Within rev-vdW-DF2//r2SCAN+rVV10, the etch step (*Si)2GeF2 + F(g) → (*Si)GeF3 + *Si• (F• breaking the Ge-Si back bond, from the Ge side; once the site has reacted with 1 F2) on (100)-(2×1) Si$_{0.5}$Ge$_{0.5}$ with one F on each dimer atom (at a site where one Ge atom starts bonded to F at 1.72, F at 1.77, Si at 2.39, Si at 2.40 Å, 1.22 nm² cell) (remark: r2SCAN+rVV10 missed its lab check on barriers; a barrierless path may exist; a lower path may exist; one random arrangement of the alloy; semilocal DFT tends to lower or remove radicals' barriers; the etchant has already bound at the start; the path was followed in a higher electronic state; the saddle covers only part of the step; the saddle may be that of another motion) is found to have a backward barrier from an intermediate of 0.39 eV.

Within ωB97M-V//r2SCAN+rVV10 with a CCSD(T) cluster correction, the reaction O-H* + SiMe3(NEt2) → O-SiMe3* + HNEt2 (first ligand exchange) on a-SiO$_{2}$ with 4.1 OH/nm² (1.45 nm² cell) (remark: r2SCAN+rVV10 missed its lab check on barriers; a higher saddle may lie on the way; one patch of a glass that a learned potential made; the reference surface relaxed to a lower form; the saddle covers only a later part of the step; the saddle covers only part of the step) is found to have a reverse reaction barrier relative to the adsorbed product state of 0.94 eV.

Within RPBE//r2SCAN+rVV10, the etch step (*Si)3CH + O(g) → (*Si)3C• + OH(g) (O• taking H) on monolayer-H-covered 4H-SiC(000$\bar{1}$), one H per top-layer C atom (0.98 nm² cell) (remark: r2SCAN+rVV10 missed its lab check on barriers; its electronic state is in doubt; on the hexagonally stacked one of this polytype's two terraces; semilocal DFT tends to lower or remove radicals' barriers) is found to have an activation energy of the reverse reaction, measured from the adsorbed products of 0.33 eV and an effective activation energy E$_{a}$,eff (largest uphill climb from any state to a later one, desorption included) of 0.32 eV.

Within HSE06-D3(BJ)//r2SCAN+rVV10, the reaction O-H* + SiMe3(NMe2) → O-SiMe3* + HNMe2 (first ligand exchange) on hydroxylated rutile SnO$_{2}$(110) with 4.7 terminal OH and 4.7 bridging OH per nm² (1.29 nm² cell) (remark: r2SCAN+rVV10 missed its lab check on barriers; a barrierless path may exist; a higher saddle may lie on the way; a lower path may exist; sensitive to the slab's thickness; the saddle covers only a later part of the step; the saddle covers only part of the step) is found to have a reverse reaction barrier relative to the adsorbed product state of 0.91 eV.

Within r2SCAN+rVV10, near-interface V_O, SiO$_{2}$ on Si-strained Si$_{0.75}$Ge$_{0.25}$(001) (5.7 Å into the amorphous SiO2 from interface 1, total charge 0, reaction: Si-Si + HCl → Si-Cl + H-Si) (remark: one path at one site in one model; an end point may not be fully relaxed; may include a change elsewhere in the stack; more than one step, with one saddle converged; not checked against measurements) is found to have an energy of the transition state relative to the final state of 2.64 eV.

oxygen vacancy (V_O) close to the interface between amorphous Y$_{2}$O$_{3}$ and amorphous SiO$_{2}$ (1.3 Å into the amorphous Y2O3 from interface 1, total charge 0, reaction: among the atoms of the O vacancy + H2, a step that breaks Y-O, Y-H, Y-O and Y-H and forms Y-H, Y-O, Y-H and Y-H) was studied in DFT-HSE06 (remark: one path at one site in one model; a more direct path may be much lower; an end point may not be fully relaxed; more than one step, with one saddle converged; the path dips below its end; not checked against measurements), where its energy of the transition state relative to the final state equals 1.29 eV.

The reaction O-H* + MnCp2 → O-Mn(C5H5)* + CpH (first ligand exchange) on hydroxylated alpha-Al$_{2}$O$_{3}$ (0001) surface with 15.3 bridging OH groups per square nanometre (1.37 nm² cell) was studied in RPBE//r2SCAN+rVV10 (remark: r2SCAN+rVV10 missed its lab check on barriers; a higher saddle may lie on the way; a spin crossing wasn't calculated; the saddle covers only a later part of the step; the saddle covers only part of the step), where its reverse reaction barrier relative to the adsorbed product state equals 0.31 eV.

Within HSE06-D3(BJ)//r2SCAN+rVV10, the etch step *AsH2 + *AsH → *As + AsH3(g) (AsH3 forming from AsH2 and a neighbouring AsH; once the site has reacted with 3 HBr) on bare (110)-oriented In$_{0.5}$Ga$_{0.5}$As substrate (1.46 nm² cell) (remark: not checked against measurements; a higher saddle may lie on the way; the alloy is an ordered stand-in; the initial surface may have a lower form; the product's form varies between like surfaces) is found to have an activation energy of the reverse reaction starting from the adsorbed products of 0.92 eV.

Within LC-ωPBE, a Si dangling bond (backed by two Si and one O) near the interface of HfSiO4 on Si(001) (0.6 Å into the Si from interface 2, the lower (001) face of Si against HfSiO4, total charge 0, reaction: Si• + H2S → Si-SH + H) (remark: one path at one site in one model; the bonds that change differ from those named; the released atom ends up bonded, not free; not checked against measurements) is found to have an energy of the transition state relative to the final state of 1.21 eV.

Within r2SCAN+rVV10, the reaction RuCp2 → Ru(C5H5)* + C5H5* (dissociative adsorption) on clean Rh(111) (0.99 nm² cell) (remark: this method missed its lab check on barriers; a barrierless path may exist; a higher saddle may lie on the way; a lower path may exist; crowded by its periodic images; r2SCAN+rVV10's magnetism here may be an artefact; the saddle covers only a later part of the step; the saddle covers only part of the step; the saddle may be that of another motion) is found to have a ΔE‡_rev of 0.91 eV.

Within HISS, an intact C-O bond near the SiO$_{2}$/4H-SiC interface on the (1$\bar{1}$00) face (0.4 Å into the amorphous SiO2 from interface 1, total charge 0, reaction: C-O + H2O → C-OH + H-O) (remark: one path at one site in one model; may include a change elsewhere in the stack; more than one step, with one saddle converged; the products have a lower arrangement; not checked against measurements) is found to have an energy of the transition state relative to the final state of 1.64 eV.

Within r2SCAN+rVV10, the etch step (*Ge)GeBr3 → *GeBr + GeBr2(g) (GeBr2 leaving; once the site has reacted with 2 Br2) on Ge(100)-(2×1):Br with one Br per dimer atom (1.28 nm² cell) (remark: this method missed its lab check on barriers; a state is metallic, and so sensitive to the k-mesh; includes the strain of a crowded layer; may include the relief of strain in an etched pit; other bonds change too; the group first parts from its back bond; the path was followed in a higher electronic state) is found to have a ΔE‡_rev (from an intermediate) of 1.11 eV.